Calculated properties

formula & case & method & remark & result \\
\hline
hydroxylated α-cristobalite SiO$_{2}$(101) (single silanols, 4.9 OH/nm²) & reaction O-H* + SnMe(NMe2)3 → O-Sn(NMe2)3* + CH4 (first ligand exchange), 1.63 nm² cell & transition-state theory on r2SCAN+rVV10 & this method missed its lab check on barriers; a barrierless path may exist & log10 of the rate constant of crossing the barrier in s⁻¹ (from the adsorbed state, 100 °C) -4.4; log10 of the rate constant of crossing the barrier in s⁻¹ (from the adsorbed state, 200 °C) -0.8; log10 of the rate constant of crossing the barrier in s⁻¹ (from the adsorbed state, 300 °C) 1.6; log10 of the rate constant of crossing the barrier in s⁻¹ (from the adsorbed state, 400 °C) 3.3 \\
NH$_{2}$/NH-terminated β-Si$_{3}$N$_{4}$(0001) (6.0 and 6.0 nm⁻², respectively) & reaction N-H* + InCp → N-In* + CpH (first ligand exchange), 1.50 nm² cell & transition-state theory on HSE06-D3(BJ)//r2SCAN+rVV10 with a ωB97M-V cluster correction & r2SCAN+rVV10 missed its lab check on barriers & log10 of the rate constant of crossing the barrier in s⁻¹ (from the adsorbed state, 300 °C) 1.3; log10 of the rate constant of crossing the barrier in s⁻¹ (from the adsorbed state, 400 °C) 2.9 \\